[rev-vdW-DF2] reaction TiCpCl3* → TiCpCl2* + Cl* on Si-terminated C54-TiSi2(111) precovered with 3.7 N(CH3)2 per nm², supercell area of 1.36 nm² (remark: the layer rearranges into a higher form than its reference, and a lower one may exist): Ti-Cl separation at the saddle point for the dissociating bond = 3.83 Å, magnitude of the TS imaginary frequency with the slab atoms held fixed = 20 cm^-1, net QTAIM charge on the adsorbate in the transition state = -0.83 e, zero-point vibrational energy correction to the forward reaction barrier = -0.02 eV